Calculated properties

crystal	space group	case	functional	remark	result
CuAu-type In₀.₅Ga₀.₅As	-	Sn–H complex (Sn_In–Hᵢ), In and Ga in alternate (001) planes (the real alloy is mostly random), charge 0, Cs symmetry, local vibrational mode: the highest of 3, mainly a stretch of Sn-H	RPBE at r²SCAN's lattice	-	harmonic vibrational frequency (64-site supercell, single k-point) 1402 1/cm
GaMe3 adsorbed on hydroxylated α-Al2O3(1-102), with 4.1 terminal OH and 4.1 bridging OH per nm²	-	coverage 0.82 per nm², intact	r²SCAN+rVV10	-	shortest bond length between an C atom of the adsorbate and an Al atom of the surface 2.34 Å; shortest bond length between an Ga atom of the adsorbate and an O atom of the surface 2.06 Å; maximum change in Ga–C bond length upon adsorption 0.058 Å
Ge(111) capped by a monolayer of F, one on each topmost Ge	-	etch step Cl2(g) → Cl (on a further Ge) + Cl (on a further Ge), with the surface's Ge-Ge and Ge-Ge parted, and Ge-F formed (the first reaction of Cl2 near the Ge-Ge back bond of (*Ge)GeF3; once the site has reacted with 2 F2), simulation cell with a 1.25 nm² cross-section parallel to the surface	HSE06-D3(BJ)//r²SCAN+rVV10	r2SCAN+rVV10 missed its lab check on barriers; a ligand bridges two atoms, which the equation doesn't show; an adsorbed atom starts beneath the surface; another bond may react more easily	reverse reaction barrier 1.92 eV
wurtzite AlN(0001) capacitor with Ru(0001) electrodes under short-circuit boundary conditions	-	8 cation planes thick, hcp Ru strained to fit the film, abrupt single-domain model, with 1 N added for each outermost cation at its top interface	LDA on r²SCAN+rVV10 geometries	not checked against measurements; such voltages were far off in lab checks, mostly with the wrong sign	built-in voltage V_bi (top minus bottom electron barrier, D = 0) 0.09 V
pristine Mo(110)	-	Cl atom (bonded to W, and to 2 Mo of the surface) of intact adsorbed WOCl4, adsorbate coverage of 0.89 per nm²	r²SCAN ΔSCF on r²SCAN+rVV10 geometries	its lab check passed, but had no case like this; partly dissociated, with a bond stretched by over 18%; at best metastable, as a reacted form is lower	Cl 2p3/2 binding energy (referenced to the Fermi level, calibrated to one measured line) 199.09 eV
cubic BN	-	N-on-B antisite defect, charge +1, spin 1/2, about C3v symmetry, nucleus: B with 4 N at 1.54 to 1.57 Å, 4.22 Å from the atom with the most spin, mean of 3 alike	r²SCAN on HSE06 geometries	in a test radical the isotropic part was over 25% off the all-electron value	isotropic component of the boron-11 hyperfine interaction 6.51 MHz; dipolar hyperfine coupling T of ¹¹B (A∥ = a_iso + 2T) 0.93 MHz
elementary step Si₂H₆* → SiH₃SiH₂* + H* on the Si termination of Mo₃Si(110) at 17.0 nm⁻² O precoverage	-	1.35 nm² of surface per periodic cell	harmonic transition-state theory on r²SCAN+rVV10//rev-vdW-DF2	the same calculation in rev-vdW-DF2 missed its lab check on clean surfaces' barriers; the surface itself rearranges; the layer rearranges into a lower form than its reference; it may split as it lands; the layer has a lower arrangement that the search missed; the barrier may be too high, as the path starts above the reactants' lowest state; counts from the reactant's rearranged layer; the top may be too high, as its layer is in a higher form than the reactant's; the search may have missed a lower arrangement of the layer; may include a further rebuilding of the surface	log10 k_f(200 °C) in s⁻¹ -36.0; log10 k_f(300 °C) in s⁻¹ -27.5; log10 k_f(400 °C) in s⁻¹ -21.6
structurally rearranged, initially clean (001) face of monoclinic ZrO₂ with 0.9 oxygen atoms per square nanometer each replaced by 2 Cl	-	reaction O(surface) + Cl2(g) → 2 Cl(surface) + 1/2 O2(g), simulation cell with a 1.07 nm² cross-section parallel to the surface	HSE06//r²SCAN+rVV10	not checked against measurements	average ΔE of reaction over the coverage range from zero to the present coverage -1.90 eV
α-cristobalite SiO2(101) with 4.9 single silanols per nm²	-	Co atom (in CoHO2; bonded to O, and to 2 O of the surface) of the adsorbed product of the step O-Co(C5H5)* + H2O2 → O-Co(OOH)* + CpH (earlier: CoCp2 binds at O-H and loses Cp as CpH), coverage 0.61 per nm²	HSE06 ΔSCF on r²SCAN+rVV10 geometries	its lab check passed, but had no case like this; its calibration, in a metal, may not carry over; the product may have lower forms; less sure, as electrons probably drifted into a level that the hole pulls down; about the mean of a spin-split line; functionals disagree widely; less sure for a transition metal in a compound	Co 2p3/2 binding energy (referenced to the vacuum level of the adsorbate-free surface, calibrated to one measured line) 788.02 eV
a single Ru adatom at an A step (with a square microfacet), with Si in every third site of its edge, of Ru(0001)	-	-	RPBE	the same calculation in r2SCAN+rVV10 missed its lab check on barriers; functionals disagree on its spin; the added element's arrangement is assumed	migration barrier on the upper terrace, by hopping 0.665 eV; ledge diffusion barrier, hopping at the foot of the step 1.104 eV; step-descent barrier by hopping, from the upper step edge 0.686 eV; additional step-edge barrier for hopping down, taken as descent saddle energy minus terrace saddle energy 0.023 eV; activation energy for step descent via the exchange mechanism, starting at the upper edge 0.385 eV; step-edge (Ehrlich–Schwoebel) barrier for interlayer exchange, descent saddle minus terrace saddle -0.278 eV
aluminum nitride AlN	-	Be–Zr complex (Be_Al–Zr_Al), most stable configuration of each charge state	DFT (r2SCAN)	not checked against measurements	relaxation volume for q = -1, E_F at the VBM 5.5 Å³; relaxation volume ΔV_rel of the -1 charge state, Fermi energy at the conduction band edge -1.3 Å³; change in formation energy per unit tensile biaxial strain in the (001) plane for charge state -1 with the Fermi level at the valence band maximum -301 meV/%; minimum ∂E_form/∂ε over orientations, uniaxial tension along [100] with lateral relaxation, charge state -1, Fermi level at E_v -121 meV/%; maximum strain derivative of the defect formation energy over orientations, uniaxial tension along [100], charge state -1, Fermi level at the VBM -81 meV/%
orthorhombic platinum silicide PtSi	Pnma	O interstitial defect	RPBE	not checked against measurements; a lower pair with a displaced host atom isn't counted; the crystal distorts easily, so it may depend on the cell; may depend on the cell's size	formation energy relative to the most stable O site in the extreme Pt-rich limit, where a native defect has zero formation energy 1.46 eV; formation energy relative to the most stable O site in the extreme Si-rich limit, where a native defect has zero formation energy 2.04 eV; relative formation energy of O (most stable site = 0) at chemical potentials midway between the two limits 1.75 eV
amorphous In-Ga-Zn oxide (In:Ga:Zn = 3:2:1)	-	O atom (neighbours Ga at 1.82 Å (which has 4 O), In at 2.11 Å (6 O), In at 2.22 Å (6 O)), defect-free, quenched sample 7	HSE06 ΔSCF on r²SCAN geometries	not checked against measurements; a learned potential made the glass	XPS chemical shift ΔE_b of the O 1s level relative to its mean in the defect-free film 0.12 eV
amorphous oxide with a metal composition of In:Ga:Zn = 1:3:2	-	Ga atom (bonded to 5 O; 3.18 Å from the defect) at an O vacancy with one H 3.8 Å away (charge -1; as H on metal; the missing O was bonded to 3 Ga; the metals nearest to the vacant site are Ga at 1.4 Å, In at 2.1 Å, Zn at 2.4 Å, Ga at 3.3 Å and Ga at 3.4 Å)	DFT (r2SCAN)	such values missed their lab check; a learned potential made the glass; metals trap two of the electrons, and in HSE06 such forms are almost never as stable as charge +1	NQCC C_Q for Ga-71 20.3 MHz; quadrupolar asymmetry 0.59
dissociation of adsorbed BH₃ into adsorbed BH₂ and H on Cl-precovered Ir(111) (7.8 Cl atoms per nm²)	-	1.03 nm² of surface per periodic cell	harmonic transition-state theory on r²SCAN+rVV10//rev-vdW-DF2	the same calculation in rev-vdW-DF2 missed its lab check on clean surfaces' barriers; the layer rearranges into a higher form than its reference, and a lower one may exist; an adsorbed state may be short-lived; the search may have missed a lower arrangement of the layer; the saddle is mainly another motion than the bond's breaking; further bonds break past the saddle	log10 of the reverse reaction rate per site in s⁻¹ at unit coverages and 300 °C 13.0
the gas-phase ligand exchange Pt(CH3)2(cod) + AlH(CH3)2 → PtH(CH3)(cod) + Al(CH3)3	-	cod: 1,5-cyclooctadiene	ωB97X-D3(BJ)	-	distance between the Pt and C atoms of the reacting bond in the first reactant 2.06 Å; first-reactant Mayer bond order for the Pt–C bond that undergoes reaction 0.93; q_Hirshfeld(Pt) in the first reactant 0.36 e; bond distance d(Al–H) (reactant 2, reacting bond) 1.59 Å; Al–H Mayer bond order in the second reactant (reacting bond) 0.94; Al Hirshfeld charge (reactant 2) 0.55 e